First-principles data

Calculations on In3AlPSb3 (R3m) with SCAN+rVV10 yield a density of states within about 0.4 eV of the Fermi energy of 0.054 states/eV per atom.

With vdW-DF3-opt1, we obtain for RbAuCdS₂ (Pcca) (remark: doubtful: it includes the strain energy of another functional's geometry) a heat of formation of -0.78 eV/atom.

With r²SCAN, we obtain for Zr₅S₂ (C2/c) an atomic volume of 19.6 Å^3/atom.

Calculations on B₄P₂AsSb (R3m) with HSE06 (remark: doubtful: it includes the strain energy of another functional's geometry) yield a heat of formation of -0.08 eV/atom.

Calculations on the (010) face of Pd₅Se (C2/m) (6.5 Å thin film) with vdW-DF2 yield a workfunction of 5.41 eV.

With PBEsol, we obtain for a Zn-on-Cu substitution (site 2 of 2) in Rb₂Cu₂TiTe₄ (C222) (1 out of 8) (remark: doubtful: the moment doesn't fit the electron count, so bands are partly filled on this k-mesh) a cell spin magnetic moment of 0.547 μB and a largest single-site spin moment (m_max) of 0.189 μB.

Calculations on TaIrNiZn (I4̄m2) with HSE06 yield a density of states within about 0.4 eV of the Fermi energy of 0.161 states/eV per atom.

Calculations on the (001) face of FeCo₄Ni₈ (C2/m) (10.1 Å thin film) with r²SCAN yield a surface energy σ of 2.73 J/m2.

With r²SCAN, we obtain for La₆PtZn₅ (Cmmm) a heat of formation of -0.47 eV/atom.

Calculations on Si substituting for P in HfP2S6 (Fdd2) (1 in 8) with r²SCAN-L (remark: doubtful: it includes the strain energy of another functional's geometry) yield a substitution energy of 0.18 eV.

Calculations on Zn substituting for Ga in Ca4Ag2InGa (R-3m) (1 in 4) with optPBE-vdW (remark: doubtful: it includes the strain energy of another functional's geometry) yield a substitution energy of 0.34 eV.

With BEEF-vdW, we obtain for a neutral vacancy on the Ca sublattice in Ca₂Rh₃PtSn₄ (P4̄m2) (30-atom supercell) a density of states within about 0.4 eV of the Fermi energy of 0.570 states/eV per atom.

With mBEEF, we obtain for TiIrCoAl (P4mm) a density of states within about 0.4 eV of the Fermi energy of 0.729 states/eV per atom.

Calculations on RuCo₄Cu₉ (P6̄m2) with HSE06 (remark: doubtful) yield a heat of formation of 0.08 eV/atom.

With MACE-MPA-0 (machine-learned potential), we obtain for V3Mo3Al (P-1) an atomic volume of 14.6 Å^3/atom.

With mBEEF, we obtain for the (100) face of manganese aluminum germanide (Pnma) (12.4 Å thin film) a workfunction of 4.46 eV.

Calculations on the (112̄0) face of BaPtBi (P6₃/mmc) (9.4 Å thin film) with PBEsol yield a density of states within about 0.4 eV of the Fermi energy of 0.800 states/eV per atom.

With SevenNet-l3i5 (machine-learned potential), we obtain for Au₈Al (I4/mmm) a heat of formation of -0.12 eV/atom.

Calculations on a neutral vacancy on the Sn sublattice in Na₂MnSnSe₄ (I4̄) (32-atom supercell) with PBEsol yield a calculated HOMO-LUMO energy gap ΔE_HL of 0.188 eV.

Calculations on a neutral vacancy on the Zr sublattice (site 1 of 2) in Hf₄Zr₃N₈ (C2/m) (30-atom supercell) with r²SCAN yield an average outward movement of the atoms coordinating the defect site of 0.093 Å and a maximum change in position of a host atom of 0.128 Å.

Calculations on a neutral Pt-on-Rh antisite defect in Rh₄Pt (I4/m) (30-atom simulation cell, Pt-rich chemical potentials) with r²SCAN yield an energy of formation of -0.04 eV.

Calculations on MgGeSbAs (I2₁2₁2₁) with r²SCAN yield a heat of formation of -0.23 eV/atom.

Calculations on a S-on-Se substitution (next to 2 Bi, 3 In and 1 La) in LaIn₂BiSe₄ (P2/m) (1 out of 16) with MACE-MPA-0 (machine-learned potential) yield a substitution energy of 0.04 eV.

With r²SCAN, we obtain for FrAsH (C2/m) an atomic volume of 31.2 Å^3/atom.